First-principles data

Within r2SCAN, AlSiAsO₆ (P4₂nm) is found to have a net magnetization of 0.0 μB per atom.
Within r2SCAN, Sr6In2NF (I4/mmm) is found to have a net magnetization of 0.0 μB per atom.
Within HSE06, pyrochlore calcium pyrotantalate is found to have a net magnetization of 0.0 μB per atom.
Within r2SCAN+rVV10, CaBa₂As₄ (Fdd2) is found to have a net magnetization of 0.0 μB per atom.
Within r2SCAN+rVV10, HfTaSe4 (P21/m) is found to have a net magnetization of 0.0 μB per atom.
AuHgTeI (Pmma) was studied in HSE06+D3, where its net magnetization equals 0.0 μB per atom.
Within r2SCAN, silicon dicarbodiimide (Si(CN₂)₂) (I4₁22) is found to have a net magnetization of 0.0 μB per atom.
Within r2SCAN, Ba₃SiTe₅ (Pna2₁) is found to have a net magnetization of 0.0 μB per atom.
Within r2SCAN+rVV10, AlAgCs₂F₆ (Fm-3m) is found to have a net magnetization of 0.0 μB per atom.
Ca₆Br₂O₁₂ (P-1) was studied in r2SCAN+rVV10, where its net magnetization equals 0.0 μB per atom.
Within r2SCAN, barium digermanide (BaGe₂) (Pnma) is found to have a net magnetization of 0.0 μB per atom.
Within HSE06, TaGaO₃ (Pm-3m) is found to have a net magnetization of 0.0 μB per atom.
Within r2SCAN+U+rVV10, CuSi₂O₅ (Pbam) (remark: the magnetic order is undecided) is found to have a net magnetization of 0.1 μB per atom.
Within r2SCAN, Ag2W2O7 (P-1) is found to have a net magnetization of 0.0 μB per atom.
AlCoBe₃LaO₇ (P31c) was studied in r2SCAN+U, where its net magnetization equals 0.0 μB per atom.
Within r2SCAN, RePdN₂ (P-6m2) is found to have a net magnetization of 0.0 μB per atom.
Within r2SCAN, SnTiSr₂N₄ (I-4) is found to have a net magnetization of 0.0 μB per atom.
CoZr₂As₂ (P-3m1) was studied in r2SCAN, where its net magnetization equals 0.0 μB per atom.
Si₄₁C₃₉ (P-4) was studied in r2SCAN, where its net magnetization equals 0.0 μB per atom.
Within HSE06+D3, BeMgTe₂ (I-42d) is found to have a net magnetization of 0.0 μB per atom.
PtFeSi (Pnma) was studied in r2SCAN, where its net magnetization equals 0.0 μB per atom.
Within r2SCAN+rVV10, mitrofanovite Pt₃Te₄ (R-3m) is found to have a net magnetization of 0.0 μB per atom.
TcBeZn₆Hg₁₀O₁₈ (P1) was studied in r2SCAN (remark: the magnetic order is undecided), where its net magnetization equals 0.1 μB per atom.
TcGa₃N₄ (Pmn2₁) was studied in r2SCAN, where its net magnetization equals 0.0 μB per atom.